{"formula": "monoclinic C5FeO5", "sg": "C2/c", "case": "pressure: 6 GPa", "xc": "HSE06+D3", "maximum first-shell bond length around iron [Å]": 1.779, "(V − V0)/V0 [%]": -23.10}
{"formula": "FeSi2", "sg": "Cmce", "xc": "HSE06", "maximum first-shell bond length around iron [Å]": 2.413}